Simulation summary

Q: What does HSE06 hybrid DFT give for neutral antisite indium on the scandium sublattice (site 1 of 3) in InN8Sc6Y in No. 12 (32-atom supercell)?
A: The calculated widest gap near the Fermi level is 1.826 eV and the calculated gap between filled and empty levels is 1.826 eV.

Q: What does PET-MAD-S 1.6 (machine-learned potential) give for phosphorus-site silicon in Al2BiP in No. 122 (site fraction 1/8)?
A: The substitution energy is 1.68 eV.

Q: What does r2SCAN meta-GGA give for the (001) surface of Cs2HgF4 in I4/mmm (7.1 Å film)?
A: The surface energy is 0.15 J/m2.

Task: estimate the vdW-DF3-opt1 result for a C2N3Ti8(1 1 0) slab in No. 12 (15.3 Å thick film) (remark: doubtful: it includes the strain energy of another functional's geometry).
Answer: surface energy 2.71 J/m2

Task: estimate the DFT (PBEsol) result for silver-site gold in AgBC4N4 (silver tetracyanoborate) in No. 215 (site fraction 1/4).
Answer: mean distance from the doped site to its 4 nearest neighbours 2.400 Å and change in volume per atom 0.479 %

Task: estimate the SCAN result for Al2GeO5 in Cmcm (remark: doubtful: it includes the strain energy of another functional's geometry).
Answer: energy of formation -2.80 eV/atom

Q: What does DFT (PBEsol) give for a film, in (100) orientation, of AgNiZn4 (t_film ≈ 13 Å, surface ∥ parent {001}_tet, Li replacing the outermost Zn)?
A: The mean distance to the nearest neighbour is 2.523 Å, the height between the outermost atoms is 11.61 Å and the distance from a replaced site to the nearest atom of the rest of the film is 2.566 Å.

Task: estimate the r2SCAN meta-GGA result for the (11-20) surface of wurtzite AlAs in P63mc (14.0 Å film).
Answer: electron affinity 3.81 eV
Experimentally, AlAs (F-43m) has an electron affinity of 3.5 eV (approximate value).

Task: estimate the MACE-MPA-0 (machine-learned potential) result for a neutral copper vacancy defect in Ba3Cu2O9Ru in No. 164 (30-site supercell, all Δμ = 0 relative to the elemental phases).
Answer: defect formation energy 2.39 eV

Q: What does HSE06 hybrid DFT give for the (111) surface of PtGe2 in Fm-3m (10.4 Å film)?
A: The work function is 4.40 eV.

Task: estimate the HSE06 hybrid DFT result for the (1 0 0) facet of PbZrO3 (lead(II) zirconate) in No. 14 (13.9 Å thick film).
Answer: calculated band gap 3.94 eV

Q: What does OFR2 give for magnesium-site calcium in MgO6W2 in No. 31 (site fraction 1/4) (remark: doubtful: it includes the strain energy of another functional's geometry)?
A: The substitution energy is -1.68 eV.

Q: What does HSE06+D3(BJ) give for tellurium-site antimony (site 6 of 6) in Bi3InTe6 in No. 8 (site fraction 1/18)?
A: The calculated gap between filled and empty levels is 0.000 eV.

Q: What does DFT-LDA give for a 2D sheet of Cl6HgPt in No. 12 (layer number N = 1)?
A: The electron affinity is 5.57 eV.

Task: estimate the HISS result for NpB2 (neptunium diboride) in No. 191.
Answer: density of states within about 0.4 eV of the Fermi level 0.268 states/eV per atom and largest spin moment on one atom 2.876 μB

Task: estimate the r2SCAN meta-GGA result for a neutral palladium vacancy defect (next to 6 In and 3 La) in InLaPd in No. 157 (27-atom supercell).
Answer: mean outward shift of the defect site's first shell of neighbours -0.032 Å and largest shift of a host atom 0.072 Å